Crystal & Space group & Method & Remark & E_mix (ref. BN and AlN, both F-43m) [meV/atom] \\
\hline
AlBN2 & P-4m2 & PET-OMAD-S (machine-learned potential) & doubtful: the cell and its end members may not have kept one structure & 337.0 \\